Compound	Case	Method	Remark	ΔE^f (q = 0, hydrostatic, ΔV/V_0 = -1.5%) [meV]	ΔE^f (q = 0, hydrostatic, ΔV/V_0 = +1.5%) [meV]	Formation enthalpy change of the defect in charge state 0 with -2% equibiaxial strain in the (001) plane [meV]	Formation enthalpy change of the defect in charge state 0 with +2% equibiaxial strain in the (001) plane [meV]	Formation energy at -1% strain under [100] uniaxial stress relative to the unstrained crystal, charge state 0, energetically most favourable orientation [meV]	Formation energy at +1% strain under [100] uniaxial stress relative to the unstrained crystal, charge state 0, energetically most favourable orientation [meV]
4H-SiC	substitutional O on the C site adjacent to substitutional Ge on the Si site, energetically preferred configuration in each charge state	HSE06	not checked against measurements	108	-110	126	-233	-102	-117